DFT results

Calculations on Mo2Ru4CuAl [R-3m] with LDA yield a density of electronic states g(E) within roughly 0.2 eV on either side of the Fermi level of 0.297 states/eV per atom.